DFT results

* InMn2Y (space group No. 160): GGA-PBEsol (remark: doubtful) D_calc 6.732 g/cc, nearest-neighbor distance averaged over all atoms 2.594 angstrom, a 4.051 angstrom, lattice parameter c 16.33 angstrom, mean In-site bond distance (CN = 6) 2.717 angstrom
* zinc-blende Si0.5Ge0.5 (space group No. 216), (110) in-plane biaxial strain of -1.2%: HSE06 hybrid DFT cell volume per atom 21 Å^3/atom
* TiSSe (space group No. 164): r²SCAN+D3(BJ) D_calc 4.293 g/cc, nearest-neighbor distance averaged over all atoms 2.456 angstrom, a 3.465 angstrom, lattice parameter c 11.83 angstrom, mean Ti-site bond distance (CN = 6) 2.481 angstrom
* PtAgSrSi2 (space group No. 119): r²SCAN+SOC theoretical VBM–CBM gap 0.0 eV
* MoZnN2 (space group No. 194): r2SCAN meta-GGA electron effective mass 0.53 mₑ
* MoZn2 (space group R-3m): r2SCAN meta-GGA (ρλ)_ab 8.898 10⁻¹⁶ Ω m², c-axis resistivity scaling figure of merit (ρ_0λ) 16.58 10⁻¹⁶ Ω m²
* MgScHf (space group P3m1): HSE06 hybrid DFT elastic tensor component C13 14.83 GPa, elastic tensor component C33 149.8 GPa, elastic tensor component C44 35.70 GPa, ν (Hill average) 0.216, longitudinal wave velocity of the polycrystalline aggregate 4.563 km/s, polycrystalline transverse sound velocity 2.745 km/s
* V2BC (space group No. 38): r2SCAN meta-GGA (remark: without LO-TO splitting) maximum zone-center phonon frequency (no LO-TO splitting) 666 cm^-1
* V3Mo2 (space group R-3m), at 3 GPa: r2SCAN meta-GGA lowest zone-center optical phonon frequency (negative if imaginary) 209.8 cm^-1
* GaAg2BSSe3 (space group No. 1), (001) in-plane biaxial strain of -1%: MACE-MPA-0 (machine-learned potential) strain energy per atom 0.736 meV/atom, average of the two in-plane principal stresses (tension taken as positive) -0.541 GPa
* RhTiZr2 (space group No. 123): GGA-PBEsol elastic tensor component C13 109.2 GPa, elastic tensor component C33 174.5 GPa, elastic tensor component C44 55.02 GPa, Drude ħω_p (rms average over x, y and z) 4.160 eV, Drude ħω_p (ab-plane component) 4.390 eV, Drude plasma energy ħω_p along the c axis 3.656 eV
* Al4Ni2ScLa (space group No. 38): HISS+SOC theoretical VBM–CBM gap 0.0 eV